We ran PBEsol+DMFT on orthorhombic BaCaMnO₄ (space group Fmm2, #42) and found that its max. long-lived d moment (PM state) is 2.945 μB and its max. d-shell μ_inst is 3.151 μB.
When monoclinic Sr₂NiI (space group P2₁/m, #11) (in the Sr₂PtI lattice) is calculated with PBEsol+DMFT, the max. long-lived d moment (PM state) is 0.000 μB, the max. d-shell μ_inst is 0.446 μB and the quasiparticle mass enhancement is 1.001.
When trigonal Ba₂CoZnO₂S₂ (space group P3m1, #156) ((0001)-plane biaxial strain: +3.6%, cell clamped out of plane) is calculated with PBEsol+DMFT, the max. long-lived d moment (PM state) is 2.850 μB and the max. d-shell μ_inst is 2.881 μB.
We ran PBEsol+DMFT on cubic VGaF₃ (space group Pm3̄m, #221) (biaxial ε_∥ = +2%, (001) plane) and found that its max. long-lived d moment (PM state) is 2.951 μB and its max. d-shell μ_inst is 2.991 μB.
We ran PBEsol+DMFT on trigonal CaMgPd₂Si₂ (space group P3̄m1, #164) and found that its max. long-lived d moment (PM state) is 0.016 μB, its max. d-shell μ_inst is 0.673 μB and its quasiparticle mass enhancement is 1.005.
We ran PBEsol+DMFT on Lu2IrCo (space group P4/mmm) (at 2.5 GPa) and found that its max. long-lived d moment (PM state) is 0.467 μB, its max. d-shell μ_inst is 1.493 μB and its quasiparticle mass enhancement is 1.790.
We ran PBEsol+DMFT on tetragonal Ir₈Ni (space group I4/mmm, #139) (under 10 GPa pressure) and found that its max. long-lived d moment (PM state) is 0.106 μB, its max. d-shell μ_inst is 1.066 μB and its quasiparticle mass enhancement is 1.056.
When monoclinic Ru₄CoIr₇ (space group C2, #5) is calculated with PBEsol+DMFT, the max. long-lived d moment (PM state) is 0.357 μB, the max. d-shell μ_inst is 1.567 μB and the quasiparticle mass enhancement is 1.171.
We ran PBEsol+DMFT on D03 Fe₃Ge (uniaxial strain ∥ [111]: +1%) and found that its max. long-lived d moment (PM state) is 2.354 μB and its max. d-shell μ_inst is 2.610 μB.
We ran PBEsol+DMFT on triclinic Y₃CuSe₆ (space group P1̄, #2) and found that its max. long-lived d moment (PM state) is 0.021 μB, its max. d-shell μ_inst is 0.501 μB and its quasiparticle mass enhancement is 1.004.
When rhombohedral CuCo₄NiGa₂ (space group R3̄m, #166) is calculated with PBEsol+DMFT, the max. long-lived d moment (PM state) is 0.570 μB, the max. d-shell μ_inst is 1.492 μB and the quasiparticle mass enhancement is 1.956.
When cubic MnCo₂ (space group Fd3̄m, #227) (in the TiCo₂ lattice) is calculated with PBEsol+DMFT, the max. long-lived d moment (PM state) is 3.646 μB and the max. d-shell μ_inst is 3.788 μB.